Calculated properties

compound; space group; system; functional; result
HfFe4Al; F-43m, cubic; parallel magnetic moments; DFT-PBEsol; "mean density of states in a window of roughly ±0.2 eV centred on E_F 0.719 states/eV per atom; degree of spin polarisation around E_F 6.29 %; largest local spin magnetic moment μ_spin 1.527 μB"
Mg2Hg3SeTe4; Immm, orthorhombic; -; DFT-PBEsol; mean density of states in a window of roughly ±0.2 eV centred on E_F 0.398 states/eV per atom
Zr3TiC2Ge2; P3m1, trigonal; -; SOGGA11; mean density of states in a window of roughly ±0.2 eV centred on E_F 0.408 states/eV per atom
ZrSi2; Cmcm; -; DFT-r2SCAN; mean density of states in a window of roughly ±0.2 eV centred on E_F 0.234 states/eV per atom
La6In2SnGe; F222, orthorhombic; -; DFT-HSE06; mean density of states in a window of roughly ±0.2 eV centred on E_F 0.701 states/eV per atom
AgZnIn2; R-3m, rhombohedral; biaxially strained by +2.4% in the (0001) plane; DFT-PBEsol; "mean density of states in a window of roughly ±0.2 eV centred on E_F 0.331 states/eV per atom; energy difference ΔE with respect to the unstrained lattice 5.436 meV atom⁻¹; half-trace of the in-plane stress tensor (compression negative) 1.607 GPa"
Mn2CrTe6; C2/m, monoclinic; at the lattice parameters of V2CrTe6; r2SCAN+rVV10; "mean density of states in a window of roughly ±0.2 eV centred on E_F 0.360 states/eV per atom; degree of spin polarisation around E_F 50.18 %; largest local spin magnetic moment μ_spin 3.550 μB"
ZrNiSi3; P2/m, monoclinic; -; OFR2; mean density of states in a window of roughly ±0.2 eV centred on E_F 0.194 states/eV per atom
Mn; P6_3/mmc, hexagonal; under an applied pressure of 15 GPa; DFT-r2SCAN; mean density of states in a window of roughly ±0.2 eV centred on E_F 1.174 states/eV per atom
SrInB2O6; R-3, rhombohedral; -; PBEsol+D3(BJ); mean density of states in a window of roughly ±0.2 eV centred on E_F 0.558 states/eV per atom
Ir3CuAl3; R3m, rhombohedral; biaxially strained by -2.4% in the (10-10) plane; DFT-PBEsol; "mean density of states in a window of roughly ±0.2 eV centred on E_F 0.591 states/eV per atom; energy difference ΔE with respect to the unstrained lattice 21.60 meV atom⁻¹; half-trace of the in-plane stress tensor (compression negative) -10.84 GPa"
YIn2AlSb4; I4/mmm, tetragonal; -; LAK; mean density of states in a window of roughly ±0.2 eV centred on E_F 0.484 states/eV per atom